Formula  Space group  Method  Signed inversion gap at the r2SCAN level (positive if normal, negative if inverted) [eV]
TlSbPo2  #166  r²SCAN with spin-orbit coupling  0.22